First-principles data

MgAl2O4 spinel (Fd-3m), Ge on Mg's site; r2SCAN; distance from the Ge atom to its nearest neighbour, O (charge +2): 1.78 Å; displacement of the Ge atom from the lattice site (charge +2): 0.00 Å